Simulation summary

Y4As3 in I-43d | r²SCAN | volume: 23.7 Å³ per atom